Simulation summary

[r²SCAN+rVV10] cubic In3AlAs4 [No. 215], Co_In defect, alloy with ordered site occupancies: dNN(Co–As) at q = -1 = 2.39 Å, displacement of Co from the lattice site in charge state -1 = 0.00 Å